First-principles data

Crystal  System  Method  Remark  Result
SiO<sub>2</sub>/4H-SiC (polar faces)  Si atom (bonded to 3 C at 1.82 to 1.83 Å; 2.1 Å from the defect's centre; 6.1 Å into the 4H-SiC from the interface at the C face (000-1) of 4H-SiC) at a C vacancy (charge +2; 6.4 Å into the 4H-SiC from the interface at the Si face (0001) of 4H-SiC) in a stack  PBEsol ΔSCF on HSE06 geometries  atoms' shifts narrowly missed their lab check; one small model of the interface; the frozen core made Si's shifts 12% too large in test molecules  XPS binding-energy shift of Si 2p from the same atom's defect-free value 0.98 eV; initial-state Si 2p binding energy shift relative to the same atom in the defect-free structure 1.42 eV; Si 2p chemical shift due to final-state effects, relative to the same atom in the defect-free system -0.44 eV
zircon (O<sub>4</sub>SiZr)  Y dopant on a Zr site (Y<sub>Zr</sub>), charge -1, atom: Si with 4 O at 1.61 to 1.63 Å, 3.0 Å from the defect  r²SCAN ΔSCF  such values missed their lab check; the frozen core may make Si's shifts 10 to 20% too large  Si 2p XPS chemical shift relative to the defect-free host -0.43 eV; Si 2p BE shift due to initial-state effects, relative to the perfect lattice -0.44 eV; final-state term of the Si 2p CLS (referenced to the defect-free bulk) 0.01 eV